{"formula": "Fe4RhPd2Ni", "sg": "P4/mmm, #123", "xc": "PBEsol", "magnetization M [μB/atom]": 1.63}